Within revPBE, ordered AlSb0.5As0.5 [P-4m2] (remark: doubtful: it includes the strain energy of another functional's geometry) is found to have an energy of mixing ΔE_mix (reference states: AlSb and AlAs, both in space group F-43m) of 34.89 meV atom⁻¹.